DFT results

Calculations on a surface Ti atom (bonded to 5 O, and to C of the adsorbate; 0.9 Å below the adsorbate-free surface's top heavy atom) beside the adsorbed product of the step AlMe3 → AlMe2* + Me* on bare rutile TiO2(110) (coverage 0.87 per nm²) with HSE06 ΔSCF on r²SCAN+rVV10 geometries (remark: its lab check passed, but had no case like this; the product may have lower forms; less sure, as electrons probably drifted into a level that the hole pulls down; less sure for a transition metal in a compound) yield a Ti 2p3/2 binding energy shift relative to the substrate peak of -0.56 eV.